[VASP (PBEsol with hybrid band edges)] crystal of germanium grown at 900 °C with gallium impurities at a density of 10^19.63 cm⁻³ (remark: an upper limit): log10 of the compensating charge per cm³ = 12
[HSE] fourfold vacancy in ZrO2 at Δμ(O) = −2 eV: relaxation energy of the first electron = 1.18 eV, optical depth of the first electron = 3.24 eV, binding energy = 0.000 eV
[r²SCAN] Ruddlesden-Popper SrLa2Al2O7 (I4/mmm): formation energy = -3.52 eV per atom
[r²SCAN+rVV10] Ca₄Rh₃H₁₂ (Im3̄m): magnetic moment = 0.00 μB per atom
[r²SCAN] BaNd₂PdO₅ (P4/mbm) (remark: 4f levels left out): calculated least direct gap = 2.74 eV
[BEEF-vdW, with faces that a learned potential relaxed and DFT didn't] Re₂Pd₂Ag (P3̄m1), face: (0 0 1): formation energy of a 5 nm particle, from slabs that a learned potential relaxed and DFT didn't = 0.283 eV per atom
[r²SCAN] Hf2VIr3 (R-3m): magnetic moment = 0.00 μB per atom
[r²SCAN] Sr2AgO2Cl (R-3m): volume = 22.2 Å³ per atom
[r²SCAN] perovskite calcium hafnium sulfide: density = 4.78 g/cm³, energy above competing phases = 30 meV/atom, cohesive energy = 5.50 eV/atom
[GGA-PBEsol] wz-GaN (thickness t = 7 µm, doping N = 1 × 10¹⁶ cm⁻³): energy above the binaries = 0.0 meV per atom
[our DFT code (r²SCAN)] GaAs–GaP alloy (5% GaP) doped with Zn to 10^17 cm⁻³ and grown at 750 °C at anion share 0: log10 of the holes per cm³ = 17.15, log10 of the solubility per cm³ = 19.72, supersaturation = -0.874 eV
[r²SCAN+rVV10] BaAuH (P6₃/mmc): volume = 22.2 Å³ per atom
[r²SCAN] BaRh₂ (Imma): largest atomic moment = 0.69 μB, magnetisation = 0.23 T, size of the spin polarisation at Fermi level = 2 %, lead of parallel spins over the best other order = 11 meV per magnetic atom
[HSE] lead zirconate titanate 50/50 (Pb₂ZrTiO₆) (I4mm): calculated band gap = 3.44 eV
[GGA-PBE] RbLaRu4As4 (P4/mmm), (001) surface: work function = 1.19 eV
[r²SCAN] PrMgSn (Pnma): density = 5.72 g/cm³, energy above competing phases = 21 meV/atom
[vdW-DF-cx] CaGeCl₄ (C2/m): magnetic moment = 0.00 μB per atom
[r²SCAN] Sr₂Pd₂Al(011) surface (Fdd2): surface energy = 0.83 J/m²
[HSE (25% exact exchange, 33% in cubic BN) defect energies in mass action] BAs–BP alloy (10% BP) doped with Be to 10^18.75 cm⁻³, grown at 900 °C, anion share 0.25 and a hydrogen partial pressure of 10^−3 bar, with a post-growth anneal at 575 °C (remark: an upper limit): log10 of the compensating charge per cm³ = 12
[r²SCAN+rVV10] ThAuSn (P63mc), (10-11) surface: surface energy = 1.26 J/m²
[r²SCAN] MoTeO₆ (R3̄), neutral V_O, oxygen chemical potential at its upper limit: formation energy = 1.38 eV
[GGA-PBEsol] BaNiAs (P6₃/mmc): density = 6.52 g/cm³, states at Fermi level = 0.89 per eV per atom
[r²SCAN+rVV10] RaAuBi (P63/mmc): formation energy = -0.83 eV per atom
[r²SCAN+rVV10] Th₂Ir (P6/mmm): formation energy = -0.48 eV per atom